DFT results

At the HSE06 on r2SCAN geometries level, a Ga atom (bonded to 4 O; 3.52 Å from the defect) at interstitial H (charge +1; as a hydroxyl; nearest metals Ga at 2.3 Å, Ga at 2.5 Å, In at 2.8 Å, Ga at 2.8 Å and In at 3.3 Å) in amorphous indium gallium oxide with an atomic In:Ga ratio of 1:5 (remark: such values missed their lab check; a learned potential made the glass; includes a lasting rearrangement of the glass) shows a quadrupole coupling C_Q of ⁷¹Ga of 18.3 MHz.

At the HSE06 on r2SCAN geometries level, a Ga atom (neighbours O at 1.88, 1.95, 2.03 and 2.11 Å; H at 1.55 Å; nearest metal Ga at 3.03 Å; 1.55 Å from the defect) at interstitial H (charge -1; as H on metal; nearest metals Ga at 1.6 Å, Ga at 2.7 Å, Ga at 3.2 Å, Ga at 3.2 Å and Zn at 3.4 Å) in amorphous gallium zinc oxide with an atomic Ga:Zn ratio of 5:1 (remark: such values missed their lab check; a learned potential made the glass; usually not the lowest form at this charge; includes a lasting rearrangement of the glass) shows a quadrupole coupling C_Q of ⁷¹Ga of -22.4 MHz and a field-gradient asymmetry η of 0.70.